Simulation summary

formula	system	method	remark	transition level above valence band of 4H-SiC (+2/+1) [eV]
interstitial oxygen near the interfaces of SiO2 with the two polar faces of 4H-SiC (model 3)	interface 1 of SiO2 on Si-face 4H-SiC (0001), 5.6 Å into the 4H-SiC, coordinated by 1 C and 2 Si in charge state +2 and by 4 Si in charge state -2	DFT-r2SCAN	one site in one model; one charge is only metastable; its depth differs with its charge; the same calculation in HSE06 missed its lab check	-0.49